r2SCAN+rVV10 run on monoclinic Cl6 Hg3 Sn1 Te2 in C2/m finished: energy separation ΔE to the next valence band = 0.03 eV
r2SCAN+rVV10 run on triclinic C13H21NaO4 in P1 finished: energy separation ΔE to the next valence band = 0.01 eV
DFT-r2SCAN run on MoO(P2O7) in P21/c finished: energy separation ΔE to the next valence band = 0.00 eV
r2SCAN+rVV10 run on triclinic C6H22N4O16P4Zn4 in P-1 finished: energy separation ΔE to the next valence band = 0.02 eV
r2SCAN+rVV10 run on Sr5PoSe4 in I4/m finished: energy separation ΔE to the next valence band = 0.00 eV
DFT-r2SCAN run on orthorhombic Al10 Ge2 O19 in Cmc2_1 finished: energy separation ΔE to the next valence band = 0.00 eV
r2SCAN+rVV10 run on monoclinic C15H22O2 in P2_1 finished: energy separation ΔE to the next valence band = 0.00 eV
r2SCAN+rVV10 run on orthorhombic ordered Na0.5Li0.5YCl4 in Cmmm finished: energy separation ΔE to the next valence band = 0.17 eV
DFT-r2SCAN run on orthorhombic Cl2 I1 Na5 O4 in Amm2 finished: energy separation ΔE to the next valence band = 0.25 eV
r2SCAN+rVV10 run on trigonal Br6 Cs1 Li1 Ti1 in P312 finished: energy separation ΔE to the next valence band = 0.00 eV
r2SCAN+rVV10 run on monoclinic H1 Rb1 Se1 in P2_1/m finished: energy separation ΔE to the next valence band = 0.00 eV
DFT-r2SCAN run on orthorhombic B4 La5 N9 in Pbcm finished: energy separation ΔE to the next valence band = 0.00 eV
DFT-r2SCAN run on tetragonal O6 Se1 Y2 in I4_1/acd finished: energy separation ΔE to the next valence band = 0.00 eV
r2SCAN+rVV10 run on orthorhombic potassium tetrathiophosphate (K3PS4) in Pnma finished: energy separation ΔE to the next valence band = 0.07 eV
r2SCAN+rVV10 run on monoclinic C6H6Au2N4Sn in C2/c finished: energy separation ΔE to the next valence band = 0.74 eV
r2SCAN+rVV10 run on orthorhombic As1 Hg1 Sb1 Sr2 in Cmc2_1 finished: energy separation ΔE to the next valence band = 0.00 eV